DFT results

Crystal	Space group	Theory	Modulus of rigidity (G) [GPa]	Elastic modulus [GPa]
cubic Ba$_4$Sc$_3$TcO$_{12}$	Im-3m	r2SCAN meta-GGA	85	212
monoclinic MgZnAs$_2$	P2$_1$/c	r²SCAN+rVV10	33	84
trigonal RbSc$_3$Ti$_2$N$_6$	P-3m1	r2SCAN meta-GGA	108	270
Ti3VO6	Pc	r2SCAN meta-GGA	85	227
cubic BaTaO$_3$	Pm-3m	r2SCAN meta-GGA	101	258
tetragonal TiTa$_4$C$_5$	I4/m	r2SCAN meta-GGA	231	561
TiSnO4	Pmma	r²SCAN+U	54	148
trigonal TaNb$_2$AuC$_2$S	P3m1	r2SCAN meta-GGA	77	201